Computed values

AsAuK2S4 in P21/m by TASK => theoretical Eg 1.6 eV
BiCuSr2 in Fm-3m by r2SCAN+rVV10 => theoretical Eg 0.2 eV
Bi2Nb3Te5 in P1 by r2SCAN+rVV10 => theoretical Eg 0.0 eV
AlBe4Cu in F-43m by PBEsol => line resistivity at 8 nm linewidth and 300 K (square cross-section) 29.2 μΩ·cm
MoS2Te2Zr in P-3m1, temperature: 300, bands: hse06, doping: 20 by r2SCAN's bands fitted to HSE06's (with spin-orbit coupling) => Eg used (HSE06+SOC, < 0 for band overlap) -0.03 eV
Ta6O in C2/m, (110) surface by r2SCAN => specific surface energy 2.8 J m-2
Ni3InGaGe in P-6m2 by r2SCAN => ΔEf -0.3 eV atom⁻¹
Sc2Ti5Ge2N10 in P-3m1 by r2SCAN+rVV10 => mean atomic volume 10 Å3/atom